DFT results

Crystal	Symmetry	Case	Method	Result	measured
Zn2GeO4	I-42d	start: r²SCAN	GW (G0W0 from r2SCAN)	calculated band gap 4.5 eV	Zn2GeO4 (R-3): band gap = 4.9 eV (300 K)
tris(methylthio)borane at 100 °C	-	-	B3LYP-D3(BJ)	transition-state (TS) energy for the reaction on oxide 0.75 eV; reaction energy ΔE on oxide -0.53 eV	-
SrCdF4	P4/mmm	-	r²SCAN	calculated band gap 4.8 eV	-
thallium fluoride	P213	-	r2SCAN+rVV10	formation energy -1.9 eV atom⁻¹	TlF (Pbcm): formation enthalpy = -325 kJ/mol (298 K)